DFT results

| Crystal | Symmetry | Case | Theory | Remark | Result |
|---|---|---|---|---|---|
| Ti$_{2}$CSb | R$\bar{3}$m, no. 166 | neutral O interstitial, relative to the pure elements, supercell of 28 atoms | HSE06 | doubtful: it includes the strain energy of another functional's geometry | E$_{form}$ -2.21 eV |
| Ba$_{2}$PbF$_{6}$ | Immm, no. 71 | (001) face, thickness t = 12.8 Å | SOGGA | - | calculated smallest direct gap 5.022 eV |
| SrPd$_{2}$In | R$\bar{3}$m, no. 166 | - | r2SCAN+SOC | doubtful | ⟨v$_{F}$⟩ 6.885 10⁵ m/s |
| PtAu$_{2}$ | P$\bar{3}$m1, no. 164 | (11$\bar{2}$0) face, thickness t = 7.1 Å | PET-OMAD-S (machine-learned potential) | - | E$_{surf}$ 1.54 J/m^2 |